According to rev-vdW-DF2//r²SCAN+rVV10, the reaction O(surface) + 2 HF(g) → 2 F(surface) + H2O(g) on fluorine-modified In2O3(111) (bixbyite, bare starting surface, 0.6 substitutions/nm², each replacing one O with 2 F) (1.78 nm^2 surface supercell) (remark: not checked against measurements) has a mean reaction energy (from zero up to this coverage) of -1.99 eV.